Crystal & Case & Method & Result \\
\hline
the third intermediate in the aqueous cleavage of the Si-N bond of Si(NHSiH3)(NH2)2-NHSiH3 (a cluster model of silicon nitride) by water & 3 further explicit waters, in pure water, associative path; at this point: adduct & ωB97M-V/SMD//B3LYP-D4 & Si-N Wiberg bond order (bond to the leaving group) 0.71; intrinsic atomic orbital charge on the leaving N -1.19 e \\
intermediate in the aqueous cleavage of the Si-N bond of Si(OH)3-NH2 (a cluster model of silicon nitride) by HF2⁻ & 4 further explicit waters, etchant at 1 mol/L, associative path; at this point: adduct & ωB97M-V/SMD//B3LYP-D4 & Si-N Wiberg bond order (bond to the leaving group) 0.41; intrinsic atomic orbital charge on the central Si 1.90 e; intrinsic atomic orbital charge on the leaving N -0.77 e; Si-F Wiberg bond order (new bond) 0.48 \\
the first transition state in the aqueous cleavage of the Si-N bond of SiF3-NHSi(CH3)3 (a cluster model of SiCN) by water (helped by H3PO4) & 3 further explicit waters, etchant at 1 mol/L, associative path; at this point: Si-O forms & ωB97M-V/SMD//B3LYP-D4 & Si-N Wiberg bond order (bond to the leaving group) 0.84; intrinsic atomic orbital charge on the central Si 2.00 e; intrinsic atomic orbital charge on the leaving N -1.18 e; Si-O Wiberg bond order (forming bond) 0.23 \\
second intermediate in the aqueous cleavage of the Si-N bond of Si(NHSiH3)F2-NHSiH3 (a cluster model of silicon nitride) by HO2⁻ (keeping its O-O bond) & 3 further explicit waters, etchant at 1 mol/L, associative path; at this point: adduct & ωB97M-V/SMD//B3LYP-D4 & Si-N Wiberg bond order (bond to the leaving group) 0.46; intrinsic atomic orbital charge on the central Si 1.87 e; intrinsic atomic orbital charge on the leaving N -0.98 e; Si-O Wiberg bond order (new bond) 0.71 \\
third transition state in the aqueous cleavage of the Si-N bond of SiF3-NHSi(NH2)3 (a cluster model of silicon nitride) by HF with H3O⁺ & 3 further explicit waters, etchant at 1 mol/L, its parts already together, associative path; at this point: Si-O forms & ωB97M-V/SMD//B3LYP-D4 & Si-N Wiberg bond order (bond to the leaving group) 0.46; intrinsic atomic orbital charge on the central Si 2.05 e; intrinsic atomic orbital charge on the leaving N -0.97 e; Si-O Wiberg bond order (forming bond) 0.05 \\
first transition state in the aqueous cleavage of the Si-N bond of Si(OSiH3)2(NH2)-NHSiH3 (a cluster model of silicon oxynitride) by HF with HCl & 3 further explicit waters, etchant at 1 mol/L, its parts already together, associative path; at this point: Si-F forms and H transfer & ωB97M-V/SMD//B3LYP-D4 & Si-N Wiberg bond order (bond to the leaving group) 0.84; intrinsic atomic orbital charge on the central Si 1.86 e; intrinsic atomic orbital charge on the leaving N -1.18 e; Si-F Wiberg bond order (forming bond) 0.14 \\
first intermediate in the aqueous cleavage of the Si-N bond of Si(NH2)(OH)2-N(SiH3)2 (a cluster model of silicon nitride) by OH⁻ with N(CH3)4⁺ & 3 further explicit waters, etchant at 1 mol/L, its parts already together, associative path; at this point: adduct & ωB97M-V/SMD//B3LYP-D4 & Si-N Wiberg bond order (bond to the leaving group) 0.66; intrinsic atomic orbital charge on the central Si 1.76 e; intrinsic atomic orbital charge on the leaving N -1.32 e \\
the third transition state in the aqueous cleavage of the Si-N bond of Si(OH)3-N(CH3)SiH3 (a cluster model of SiCN) by F⁻ & 3 further explicit waters, etchant at 1 mol/L, associative path; at this point: H transfer & ωB97M-V/SMD//B3LYP-D4 & Si-N Wiberg bond order (bond to the leaving group) 0.34; intrinsic atomic orbital charge on the central Si 1.87 e; intrinsic atomic orbital charge on the leaving N -0.78 e \\
the first intermediate in the aqueous cleavage of the Si-N bond of SiF3-NHCH3 (a cluster model of SiCN) by HF & 3 further explicit waters, etchant at 1 mol/L, associative path; at this point: adduct & ωB97M-V/SMD//B3LYP-D4 & Si-N Wiberg bond order (bond to the leaving group) 0.74; intrinsic atomic orbital charge on the central Si 2.00 e; intrinsic atomic orbital charge on the leaving N -0.86 e \\
Si(NHSiH3)(NH2)2-NHSiH3 cluster model of silicon nitride at the third transition state of Si–N cleavage by H2PO4⁻(aq) & 3 further explicit waters, etchant at 1 mol/L, associative path; at this point: Si-N breaks & ωB97M-V/SMD//B3LYP-D4 & Si-N Wiberg bond order (bond to the leaving group) 0.14; intrinsic atomic orbital charge on the central Si 1.78 e; intrinsic atomic orbital charge on the leaving N -1.00 e \\
the second transition state in the aqueous cleavage of the Si-N bond of Si(NHSiH3)(NH2)2-NHSiH3 (a cluster model of silicon nitride) by OH⁻ with N(CH3)4⁺ & 3 further explicit waters, etchant at 1 mol/L, its parts already together, associative path; at this point: H transfer & ωB97M-V/SMD//B3LYP-D4 & Si-N Wiberg bond order (bond to the leaving group) 0.70; intrinsic atomic orbital charge on the central Si 1.70 e; intrinsic atomic orbital charge on the leaving N -1.17 e \\
third intermediate in the aqueous cleavage of the Si-N bond of SiF3-NHSiH3 (a cluster model of silicon nitride) by acid hydrolysis with H3O⁺ & 2 further explicit waters, etchant at 1 mol/L, associative path; at this point: adduct & ωB97M-V/SMD//B3LYP-D4 & Si-N Wiberg bond order (bond to the leaving group) 0.49; intrinsic atomic orbital charge on the central Si 1.96 e; intrinsic atomic orbital charge on the leaving N -0.93 e \\
first intermediate in the aqueous cleavage of the Si-N bond of Si(NH2)2(OH)-N(SiH3)2 (a cluster model of silicon nitride) by HF2⁻ with NH4⁺ & 3 further explicit waters, etchant at 1 mol/L, its parts already together, associative path; at this point: adduct & ωB97M-V/SMD//B3LYP-D4 & Si-N Wiberg bond order (bond to the leaving group) 0.66; intrinsic atomic orbital charge on the central Si 1.79 e; intrinsic atomic orbital charge on the leaving N -1.34 e; Si-F Wiberg bond order (new bond) 0.47 \\
aqueous-phase intermediate of Si-N bond breaking in cluster Si(CH3)2(NH2)-NHSiH3 (SiCN model) by H2O, NH3-assisted & 3 further explicit waters, etchant at 1 mol/L, associative path; at this point: adduct & ωB97M-V/SMD//B3LYP-D4 & Si-N Wiberg bond order (bond to the leaving group) 0.77; intrinsic atomic orbital charge on the central Si 1.59 e; intrinsic atomic orbital charge on the leaving N -1.17 e; Si-O Wiberg bond order (new bond) 0.56 \\
the second intermediate in the aqueous cleavage of the Si-N bond of SiF3-NHBH2 (a cluster model of SiBN) by H3PO4 & 3 further explicit waters, etchant at 1 mol/L, associative path; at this point: adduct & ωB97M-V/SMD//B3LYP-D4 & Si-N Wiberg bond order (bond to the leaving group) 0.36; intrinsic atomic orbital charge on the central Si 2.04 e; intrinsic atomic orbital charge on the leaving N -0.83 e; Si-O Wiberg bond order (new bond) 0.67 \\
second transition state in the aqueous cleavage of the Si-N bond of Si(NHSiH3)2(OH)-NHSiH3 (a cluster model of silicon nitride) by acetic acid & 3 further explicit waters, etchant at 1 mol/L, associative path; at this point: Si-N breaks & ωB97M-V/SMD//B3LYP-D4 & Si-N Wiberg bond order (bond to the leaving group) 0.20; intrinsic atomic orbital charge on the central Si 1.78 e; intrinsic atomic orbital charge on the leaving N -0.98 e \\
second transition state in the aqueous cleavage of the Si-N bond of Si(NHSiH3)2(OH)-NHSiH3 (a cluster model of silicon nitride) by water (helped by acetic acid) & 3 further explicit waters, etchant at 1 mol/L, associative path; at this point: Si-N breaks & ωB97M-V/SMD//B3LYP-D4 & Si-N Wiberg bond order (bond to the leaving group) 0.20; intrinsic atomic orbital charge on the central Si 1.78 e; intrinsic atomic orbital charge on the leaving N -0.98 e \\
first intermediate in the aqueous cleavage of the Si-N bond of Si(NH2)(OH)2-NHSiH3 (a cluster model of silicon nitride) by F⁻ with NH4⁺ & 3 further explicit waters, etchant at 1 mol/L, its parts already together, associative path; at this point: adduct & ωB97M-V/SMD//B3LYP-D4 & Si-N Wiberg bond order (bond to the leaving group) 0.74; intrinsic atomic orbital charge on the central Si 1.82 e; intrinsic atomic orbital charge on the leaving N -1.18 e; Si-F Wiberg bond order (new bond) 0.43 \\
first intermediate in the aqueous cleavage of the Si-N bond of Si(NH2)F2-N(SiH3)2 (a cluster model of silicon nitride) by HF with HCl & 3 further explicit waters, etchant at 1 mol/L, its parts already together, associative path; at this point: adduct & ωB97M-V/SMD//B3LYP-D4 & Si-N Wiberg bond order (bond to the leaving group) 0.79; intrinsic atomic orbital charge on the central Si 1.95 e; intrinsic atomic orbital charge on the leaving N -1.32 e \\
silicon nitride cluster Si(OH)3-NHSi(OH)3, first transition state of aqueous Si-N bond cleavage by OH⁻ with N(CH3)4⁺ & 3 further explicit waters, etchant at 1 mol/L, its parts already together, associative path; at this point: Si-O forms and H transfer & ωB97M-V/SMD//B3LYP-D4 & Si-N Wiberg bond order (bond to the leaving group) 0.74; intrinsic atomic orbital charge on the central Si 1.82 e; intrinsic atomic orbital charge on the leaving N -1.21 e; Si-O Wiberg bond order (forming bond) 0.39 \\
intermediate in the aqueous cleavage of the Si-N bond of Si(OH)F2-NHSiH3 (a cluster model of silicon nitride) by HF with HCl & 3 further explicit waters, etchant at 1 mol/L, its parts already together, associative path; at this point: adduct & ωB97M-V/SMD//B3LYP-D4 & Si-N Wiberg bond order (bond to the leaving group) 0.46; intrinsic atomic orbital charge on the central Si 2.02 e; intrinsic atomic orbital charge on the leaving N -0.94 e \\
ninth transition state in the aqueous cleavage of the Si-N bond of Si(NH2)3-N(SiH3)2 (a cluster model of silicon nitride) by HF with H3PO4 & 3 further explicit waters, etchant at 1 mol/L, its parts already together, associative path; at this point: H transfer & ωB97M-V/SMD//B3LYP-D4 & Si-N Wiberg bond order (bond to the leaving group) 0.54; intrinsic atomic orbital charge on the central Si 1.76 e; intrinsic atomic orbital charge on the leaving N -1.20 e \\
fourth transition state in the aqueous cleavage of the Si-N bond of Si(NH2)3-NHSiF3 (a cluster model of silicon nitride) by HF with H3O⁺ & 3 further explicit waters, etchant at 1 mol/L, its parts already together, associative path; at this point: 4 H transfers & ωB97M-V/SMD//B3LYP-D4 & Si-N Wiberg bond order (bond to the leaving group) 0.59; intrinsic atomic orbital charge on the central Si 1.77 e; intrinsic atomic orbital charge on the leaving N -1.21 e \\
fourth intermediate in the aqueous cleavage of the Si-N bond of SiF3-NHSi(OH)3 (a cluster model of silicon nitride) by water (helped by H3PO4) & 3 further explicit waters, etchant at 1 mol/L, associative path; at this point: adduct & ωB97M-V/SMD//B3LYP-D4 & Si-N Wiberg bond order (bond to the leaving group) 0.41; intrinsic atomic orbital charge on the central Si 1.92 e; intrinsic atomic orbital charge on the leaving N -0.96 e \\